Simulation summary

## Co2Cr (space group Pnma, orthorhombic)
MACE-MPA-0 (machine-learned potential) results
remark: without LO-TO splitting
ω_max(Γ): 239 1/cm

## Be2Pb3S5 (space group C2/m, monoclinic)
HSE06 results
average nearest-neighbor distance at the 6-coordinate Be site: 2.548 Å

## C14H24N2NiO15P4 (space group C2/c, monoclinic), -2% (001) biaxial strain
r2SCAN+rVV10 results
largest local spin magnetic moment μ_spin: 1.685 μ_B

## Li4OBr2 (space group I4/mmm, tetragonal)
r2SCANh results
computed band gap E_g: 6.2 eV